DFT results

amorphous InGaZnO4, O atom (bonded to 1 In, 1 Ga and 1 Zn; 2.83 Å from the defect) at interstitial H (charge -1; as H on metal; nearest metals Ga at 1.6 Å, Ga at 2.1 Å, Zn at 3.3 Å, In at 3.3 Å and Ga at 3.3 Å)
functional: HSE06 on r²SCAN geometries
remark: such values missed their lab check; a learned potential made the glass; usually not the lowest form at this charge
¹⁷O quadrupolar coupling constant C_Q: 3.68 MHz